Calculated properties

formula, space group, case, functional, remark, result
ZrTeBrI, "R3m, #160", -, rVV10, -, volume 33 Å³ per atom
Ba2MgAs2, Cmc21, -, r2SCAN, -, energy of formation -1.3 eV per atom
CuCoTi, "I4mm, #107", -, r²SCAN-L, -, density of states within about 0.2 eV of the Fermi level 0.688 states/eV per atom; mean Fermi velocity 2.380 10⁵ m/s; spin polarisation near the Fermi level -38.50 %; largest spin moment on one atom 0.790 μB
CrZn2S4, "I-42m, #121", -, r²SCAN+rVV10, -, density 3.403 g/cm³; mean distance to the nearest neighbour 2.241 Å; lattice constant a 5.638 Å; lattice constant c 9.546 Å; mean distance from the Zn site to its 4 nearest neighbours 2.348 Å
SnPtHfS6, "Cm, #8", -, rev-vdW-DF2, -, energy of formation -0.9 eV per atom
RuCr7, "I4/mmm, #139", -, r2SCAN, doubtful, energy of formation 0.1 eV per atom
MnFe8Co3Pd4, P4mm, -, PET-OMat-S (machine-learned potential), -, shear modulus (Hill average) 53.27 GPa; Young's modulus (Hill average) 144.7 GPa; elastic constant C11 233.0 GPa; elastic constant C12 107.6 GPa; elastic constant C13 162.0 GPa; elastic constant C33 201.6 GPa
ZnGe2O5, P-1, -, PBEsol, -, theoretical band gap 2.0 eV
Ni3Nb, "P63/mmc, #194", -, PBEsol, -, density of states within about 0.2 eV of the Fermi level 0.556 states/eV per atom; energy relative to the P21/m structure 12.24 meV/atom
AlPtFe, "P63/mmc, #194", -, vdW-DF-cx, -, density of states within about 0.2 eV of the Fermi level 0.935 states/eV per atom; spin polarisation near the Fermi level -60.76 %; largest spin moment on one atom 2.647 μB
InSiTe3, P-31m, "+1% biaxial strain in the (0001) plane, other dimensions held", HSE06+D3, -, "theoretical smallest direct gap 1.325 eV; energy relative to the unstrained cell 1.935 meV/atom; mean in-plane stress, positive in tension 0.973 GPa"
Co2YSi2, "I4/mmm, #139", -, HSE12s, -, density of states within about 0.2 eV of the Fermi level 0.208 states/eV per atom
ZnPt5Si, "P4/mmm, #123", -, HSE06, -, energy of formation -0.6 eV per atom
copper silicofluoride (CuSiF6), "P-1, #2", lattice fixed to that of CuGeF6, r2SCAN, -, mean distance to the nearest neighbour 1.730 Å; mean distance from the Si site to its 6 nearest neighbours 1.705 Å
PbSn2HgS4, P2/m, -, LDA, -, density of states within about 0.2 eV of the Fermi level 0.211 states/eV per atom
Nb5Ir7, Pmm2, "+2.4% uniaxial strain along [010], other dimensions held", CHGNet 0.3.0 (machine-learned potential), doubtful: it relaxed to a cell whose proportions differ from the given one's by over 8%, "energy relative to the unstrained cell 8.090 meV/atom; uniaxial stress, positive in tension 6.556 GPa"